[PBE0@PBE] ZnLa2P2Te (P-6m2), -0.75% biaxial strain in the (0001) plane: calculated min. direct gap = 3.091 eV